DFT results

Formula; Space group; Case; Functional; Remark; Result
silicon; -; B_Si–C_i pair, net spin 0 μB at charge +1 and 1 μB at charge 0; DD-r²SCAN + one-dimensional multiphonon theory with HSE06 coupling; "one vibration describes it poorly; the carrier changes its orbital on the way; from an extrapolated curve; other routes probably dominate; such values missed their lab check badly, and real capture can be far faster"; direct multiphonon capture cross-section at 300 K (electron capture at charge +1) 2.9e-19 cm²
wurtzite GaN; P63mc; S on N's site next to a vacancy of Ga, net spin 1 μB at charge -1 and 0 μB at charge -2; HSE06 + one-dimensional multiphonon theory; "from an extrapolated curve; other routes probably dominate; such values missed their lab check badly, and real capture can be far faster"; "direct multiphonon capture cross-section at 300 K (hole capture at charge -2) 6.4e-20 cm²; direct multiphonon capture cross-section at 150 K (hole capture at charge -2) 2.9e-20 cm²; direct multiphonon capture cross-section at 450 K (hole capture at charge -2) 2.7e-19 cm²; direct multiphonon capture coefficient at 300 K (hole capture at charge -2) 6.5e-13 cm³/s; activation energy of the capture cross-section near 300 K (hole capture at charge -2) 0.07 eV"
monoclinic HfO2; P21/c; Lu on Hf's site next to a vacancy of O, on the O site with 3 Hf neighbours at a mean 2.08 Å, net spin 1 μB at charge 0 and 0 μB at charge -1; HSE06 + one-dimensional multiphonon theory; such values missed their lab check badly, and real capture can be far faster; "direct multiphonon capture cross-section at 300 K (electron capture at charge 0) 3.5e-16 cm²; direct multiphonon capture cross-section at 150 K (electron capture at charge 0) 4.4e-16 cm²; direct multiphonon capture cross-section at 450 K (electron capture at charge 0) 3e-16 cm²; direct multiphonon capture coefficient at 300 K (electron capture at charge 0) 3.2e-09 cm³/s; activation energy of the capture cross-section near 300 K (electron capture at charge 0) -0.01 eV"
4H-silicon carbide; -; C_Si–P_Si pair, on the quasi-cubic site of Si and the quasi-cubic site of Si, net spin 1 μB at charge 0 and 0 μB at charge -1; HSE06 + one-dimensional multiphonon theory; "one charge is never the lowest (negative U); from an extrapolated curve; other routes probably dominate; such values missed their lab check badly, and real capture can be far faster"; "direct multiphonon capture cross-section at 300 K (hole capture at charge -1) 4.5e-22 cm²; direct multiphonon capture cross-section at 150 K (hole capture at charge -1) 2.7e-22 cm²; direct multiphonon capture cross-section at 450 K (hole capture at charge -1) 1.7e-21 cm²; direct multiphonon capture coefficient at 300 K (hole capture at charge -1) 4.1e-15 cm³/s; activation energy of the capture cross-section near 300 K (hole capture at charge -1) 0.06 eV"
alpha-alumina; -; Si_Al–H_i pair, net spin 1 μB at charge -1 and 0 μB at charge -2, in a metastable form at charge -2; DD-r²SCAN + one-dimensional multiphonon theory with HSE06 coupling; such values missed their lab check badly, and real capture can be far faster; direct multiphonon capture cross-section at 300 K (electron capture at charge -1) 4.8e-16 cm²